Simulation summary

Cu6NbTaTe8 in No. 115; DFT (r2SCAN); net spin moment: 0.0 μB per atom
Cd4Al6O12Te in I-43m; DFT (r2SCAN); net spin moment: 0.0 μB per atom
InAl2N3 in Cmc21; r²SCAN+rVV10; net spin moment: 0.0 μB per atom
AlCuNi in No. 63; DFT (r2SCAN); net spin moment: 0.0 μB per atom
B6Co21Ga2 in No. 225; DFT (r2SCAN); net spin moment: 0.9 μB per atom
Zr3SiC in Cmcm; DFT (r2SCAN); net spin moment: 0.0 μB per atom
Cu2ZnZr in No. 225; DFT (r2SCAN); net spin moment: 0.0 μB per atom
bcc La; r²SCAN+rVV10 (remark: the magnetic order is undecided); net spin moment: 0.6 μB per atom
Co4Rh4Si in No. 139; DFT (r2SCAN); net spin moment: 1.1 μB per atom
InN2Ti3 in No. 194; DFT (r2SCAN); net spin moment: 0.0 μB per atom